Computed values

Within r2SCAN meta-GGA, hexagonal Sb2Te is found to have a DOS near EF (about ±0.2 eV) of 0.071 states/eV per atom. Within r2SCAN meta-GGA, Al1 As1 In2 P2 (P3m1, No. 156) (-1.5% biaxial strain in the (0001) plane) is found to have a strain energy of 5.533 meV/atom and an average in-plane normal stress (+ tensile, − compressive) of -2.418 GPa. Al2 As1 In3 Sb4 (R3m, No. 160) (-1% biaxial strain in the (0001) plane) was studied in SevenNet-l3i5 (machine-learned potential), where its cell volume per atom equals 32 Å3/atom. Within DFT (PBEsol), Au2 Ge1 Hg1 S1 Se2 Te1 (P1, No. 1) is found to have a cell volume per atom of 25 Å3/atom. HfMoPt4 (Pmmm) was studied in vdW-DF-cx, where its E_f equals -0.7 eV/atom. Within PBEsol+DMFT, Sc2Co3Ga (R-3m) is found to have a largest paramagnetic-state d-shell local moment at long times of 0.289 Bohr magnetons, an instantaneous d-shell moment (maximum over sites) of 1.450 Bohr magnetons and a quasiparticle mass enhancement 1/Z of 1.422. Within DFT (PBEsol), MgCd2HgS4 (Pm) (-2.4% uniaxial strain along [001]) is found to have a cell volume per atom of 24 Å3/atom. Rh3Ir (Pm-3m) (+3% uniaxial strain along [001], other dimensions held) was studied in PET-OMat-S (machine-learned potential), where its strain energy equals 16.08 meV/atom and its uniaxial stress (tension positive) equals 11.82 GPa.